DFT results

compound	space group	system	functional	volume [Å3/atom]
Sc4Te7Se	Cm, #8	-	PET-OMat-S (machine-learned potential)	26.6
Cd2Ge2AsP3	C2, #5	+1% uniaxial strain parallel to [100]	PET-OMat-S (machine-learned potential)	24.0